First-principles data

formula & space group & system & functional & remark & result & experiment \\
\hline
HfZr4N4 & #87 & - & PET-OMat-S (machine-learned potential) & - & average volume per atom 13.4 A^3/atom & - \\
boron nitride & #187 & [1-100] axis strained uniaxially by +1% & GFN1-xTB (tight binding) & doubtful & conduction-band effective mass 1.51 m_e & - \\
Ba4SiI4 & #12 & - & DFT (r2SCAN) & doubtful: it includes the strain energy of another functional's geometry & ΔH_f -1.69 eV per atom & - \\
C18H8N4O2 & C2/m & -2% uniaxial strain along [100] & r2SCAN+D3(BJ) & doubtful & conduction-band effective mass 2.48 m_e & - \\
TlPbGeO3F & #187 & - & DFT (r2SCAN) & - & average volume per atom 19.8 A^3/atom & - \\
Ti2Pt3S4Se6 & #156 & - & rev-vdW-DF2 & - & theoretical density 6.927 g/cm³; nearest-neighbor distance averaged over all atoms 2.488 Å; unit-cell edge length a 3.629 Å; c-axis lattice parameter 26.97 Å; ⟨d⟩ from the Ti site to its 6 NNs 2.505 Å & - \\
cassiterite (tin dioxide) & - & (100) in-plane biaxial strain of -3% & r2SCAN+rVV10 & - & theoretical E_gap 2.25 eV & unstrained SnO2 (P42/mnm): band gap = 3.5 eV (approximate) \\
AlSe2 & #205 & - & rev-vdW-DF2 & - & electronic DOS in a window of about ±0.4 eV centered on the Fermi energy 0.632 states/eV per atom; total energy with respect to the P1 structure 92.75 meV per atom & - \\